At the r²SCAN level, CdSe:Br (wurtzite, P63mc) with Br_Se on 6.25% of the Se sublattice, 1.1×10²¹ cm⁻³ (periodic array of neutral dopants, at the undoped r2SCAN+rVV10 lattice, site symmetry 3m) (remark: not checked against measurements) shows an interatomic distance from Br averaged over its first nearest neighbors (1NN) of 2.849 angstrom, a distance from Br to its closest neighboring atom of 2.839 angstrom, a maximum nearest-neighbour distance of Br of 2.879 angstrom, an off-centre displacement of bromine of 0.04 angstrom and an average bond length of the replaced host atom before doping of 2.642 angstrom.